Computed values

At the hybrid DFT (HSE06) level, Co2Pt (C2/m, No. 12) shows a density of states within about 0.2 eV of the Fermi level of 0.341 states/eV per atom, a spin polarisation near the Fermi level of -46.96 % and a largest spin moment on one atom of 2.381 μB.

At the DFT (r2SCAN) level, Cu_i⁰ in AgCuIn4 (Cccm, No. 66) (periodic cell with 36 atoms) shows a largest shift of a host atom of 0.740 Å.

At the DFT (r2SCAN) level, Y3Cu4SiGe3 (Imm2, No. 44) shows a mean distance from Ge to its 3 nearest neighbours of 2.509 Å.

According to DFT (r2SCAN), a LiRhS2(10-10) slab (P-3m1, No. 164) (12.4 Å thick film) has an electron affinity of 5.07 eV.

At the vdW-DF3-opt1 level, a freestanding sheet of HfPt2S6 (R-3, No. 148) (3-layer-thick film) shows an electron affinity of 4.93 eV.

At the PBEsol+DMFT level, a neutral N vacancy (next to 2 Cr and 4 Ti) in Ti4CrCN4 (C2/m) (30-atom cell) (remark: not the ground state) shows a largest lasting moment of a d shell in the paramagnet of 1.878 μB and a largest instantaneous moment of a d shell of 2.417 μB.

According to DFT (PBEsol), a La2FePdO6(11-20) slab (R-3, No. 148) (5.6 Å thick film) (remark: not the ground state) has an electron affinity of 4.75 eV.

According to DFT (r2SCAN), a SrRhBi(010) slab (P21/m, No. 11) (6.8 Å thick film) has a density of states within about 0.2 eV of the Fermi level of 0.859 states/eV per atom.